Calculated properties

Cu1 Hg1 O2 (P3m1, trigonal); DFT (LDA); calculated E_gap: 0.00 eV
Hg1 Pb1 Te2 (R-3m, rhombohedral), under an applied pressure of 3 GPa; DFT-r2SCAN; D(E) averaged from about 0.2 eV below to about 0.2 eV above EF: 0.322 states/eV per atom; mean carrier speed at the Fermi energy: 6.869 10⁵ m/s
MgReSbBi (I4/mmm), at 3 GPa; LAK; D(E) averaged from about 0.2 eV below to about 0.2 eV above EF: 0.677 states/eV per atom
α-silicon nitride (P31c, trigonal), (10-10)-plane biaxial strain: +2.4%; RPBE (remark: doubtful); hole effective mass (harmonic mean over directions): 1.481 m_0
3R-molybdenum diselenide, (0001)-plane biaxial strain: -3%; PET-MAD-S 1.6+D3(BJ) (machine-learned potential); energy relative to the unstrained structure: 23.48 meV atom⁻¹; direction-averaged in-plane stress σip (positive for tension): -6.379 GPa
As1 Cd2 F1 (P-6m2, hexagonal); DFT-PBE; E_form: -0.82 eV atom⁻¹
Nb3 Sc1 (P2/m, monoclinic); DFT-PBEsol; volume per atom: 18.3 A^3/atom
Ga1 P1 Ta1 (P-62m, hexagonal); WC; D(E) averaged from about 0.2 eV below to about 0.2 eV above EF: 0.461 states/eV per atom
SnPSe3 (P21/c), -2% uniaxial strain along [100]; HSEsol; calculated E_gap: 1.89 eV [experiment: unstrained SnPSe3 (P21/c): band gap = 1.73 eV (single crystal)]
ordered MnS0.5Te0.5 (Pm, monoclinic), +0.75% axial strain in the [100] direction; PET-OMat-S (machine-learned potential) (remark: doubtful: it relaxed to a cell whose proportions differ from the given one's by over 8%); volume per atom: 26.4 A^3/atom
FePd (iron palladium) (P63/mmc, hexagonal); MACE-MPA-0 (machine-learned potential); B0: 165 GPa
ordered Ga0.75Al0.25N (P3m1, trigonal), under biaxial strain of +2.4% in the (10-10) plane, other dimensions fixed; DFT-PBEsol; average nearest-neighbor distance: 1.950 Å; shortest N–neighbor distance in the first coordination shell: 1.933 Å; longest center-to-vertex distance in the N coordination polyhedron: 1.999 Å
ordered W0.5Mo0.5N (P3m1, trigonal); SCAN; calculated E_gap: 0.00 eV
ordered Hf0.5Ti0.5N (P-3m1, trigonal); DFT-r2SCAN (remark: doubtful); D(E) averaged from about 0.2 eV below to about 0.2 eV above EF: 0.334 states/eV per atom
F1 Mn1 Sb1 Sr1 (P4/nmm, tetragonal), (001)-plane biaxial strain: -0.75%; DFT-r2SCAN; strain along the (001) plane normal: 0.830 %
Ba1 Nb1 O6 Pb1 Zr1 (F-43m, cubic); SevenNet-l3i5 (machine-learned potential) (remark: without LO-TO splitting); highest optical phonon frequency at Γ: 726 cm-1
Co2 Pd1 (P-3m1, trigonal), (0001)-plane biaxial strain: -2%; LDA (VWN); magnetization M: 1.20 μB/atom
Ge3N4 (germanium nitride) (P31c, trigonal); DFT-PBE; static dielectric constant: 10.1 [experiment: Ge3N4 (phase not stated): static permittivity = 6.5 (film)]
Ge3 N8 Zr3 (R3, rhombohedral); HSE06@PBE; calculated minimum vertical band gap: 2.320 eV
Ca1 Si6 (Cmcm, orthorhombic); PBE+D3; volume per atom: 18.2 A^3/atom
Pt1 Ru2 (Immm, orthorhombic); DFT-PBE; volume per atom: 14.4 A^3/atom
W (Im-3m); revPBE; D(E) averaged from about 0.2 eV below to about 0.2 eV above EF: 0.443 states/eV per atom; mean carrier speed at the Fermi energy: 7.919 10⁵ m/s; GH: 145.9 GPa; aggregate Young's modulus Y (VRH): 377.6 GPa; elastic tensor component C11: 514.0 GPa; elastic tensor component C12: 201.1 GPa [experiment: shear modulus = 157 GPa (polycrystal, 298 K, typical value, isotropic), Young's modulus = 410 GPa (bcc, 293 K), C11 = 512.6 GPa (single crystal, 293 K, ultrasonic), C12 = 204.4 GPa (bcc, 298 K)]
N5 Nb1 Ti4 (R-3m, rhombohedral), +1.6% axial strain in the [0001] direction; DFT-r2SCAN; D(E) averaged from about 0.2 eV below to about 0.2 eV above EF: 0.420 states/eV per atom; energy relative to the unstrained structure: 2.735 meV atom⁻¹; applied uniaxial stress (σ > 0 for tension): 6.031 GPa
Cd1 Se2 Sn1 (R-3m, rhombohedral), at the lattice parameters of PbSnSe2; DFT-PBE; average nearest-neighbor distance: 3.039 Å; mean distance between the cadmium site and the 6 closest atoms: 3.007 Å
Al2 As3 Ga1 (I-4m2, tetragonal), +2% [001] uniaxial strain, lateral dimensions fixed; GFN1-xTB (tight binding) (remark: without LO-TO splitting); highest optical phonon frequency at Γ: 345 cm-1
Cu1 F2 K1 (P4/mmm, tetragonal); optB88-vdW (remark: doubtful); lowest zone-center optical phonon frequency (negative if imaginary): -224.3 cm-1
tetragonal germanium dioxide, under biaxial strain of +2.25% in the (001) plane, other dimensions fixed; PET-OMat-S (machine-learned potential); energy relative to the unstrained structure: 10.65 meV atom⁻¹; direction-averaged in-plane stress σip (positive for tension): 7.173 GPa
GeSe, sheet, on the lattice of GeS; HSE06@PBE; calculated E_gap: 0.40 eV
Ni1 Pt2 Re1 (P4/mmm, tetragonal); PET-OMat-S (machine-learned potential); E_form: 0.10 eV atom⁻¹
Sc5AlN6 (P-6m2); PET-OMAD-S (machine-learned potential) (remark: without LO-TO splitting); highest optical phonon frequency at Γ: 758 cm-1
BP (P-6m2), started as WC type; HSE03; calculated E_gap: 0.00 eV [experiment: BP (adamantine, F-43m): band gap = 2.0 eV (300 K)]
Sb3AlPAs3 (Pm); SCAN; calculated E_gap: 0.00 eV